First-principles data

We ran r2SCAN+rVV10 on initially bare Ag(100), after adsorbing 18.1 O per nm² (1.33 nm² cell) (remark: a rebuilt layer, which a real surface needn't reach; from a provisional projection; the slab may be too thin) and found that its ICOHP prior to modification, averaged over the intact Ag–Ag back bonds of a lifted surface Ag that ends up bound to 2 added O is -0.69 eV and its average back-bond ICOHP after modification (intact bonds to Ag only, lifted surface Ag coordinated to 2 added O) is -0.28 eV.